Pu2Rb3O7 (space group I4/mmm) / r2SCAN / total magnetic moment per atom 0.00 μB/atom
YCeK2Te4 (space group P2/m) / r²SCAN+rVV10 / total magnetic moment per atom 0.00 μB/atom
Tl2Au2UTe4 (space group C2/m) / r²SCAN+rVV10 / total magnetic moment per atom 0.00 μB/atom
RuKCsO4 (space group P2_1/m) / r2SCAN / total magnetic moment per atom 0.00 μB/atom
KRaAmWO6 (space group F-43m) / r2SCAN / total magnetic moment per atom 0.60 μB/atom
LiSc3Pu3S8 (space group R-3m) / r2SCAN / total magnetic moment per atom 0.00 μB/atom
TiTa2Rh3 (space group Cmmm) / r2SCAN / total magnetic moment per atom 0.03 μB/atom
InUS4 (space group P2/m) / r²SCAN+rVV10 / total magnetic moment per atom 0.00 μB/atom